Simulation summary

BEEF-vdW gives La3CeCu2O8 (space group Amm2, No. 38) (under 2 GPa) a net magnetic moment of 0.01 μB per atom.